First-principles data

BaFe2Ga2O7 in #15
functional: r2SCAN meta-GGA
magnetic moment: 0.00 μB/atom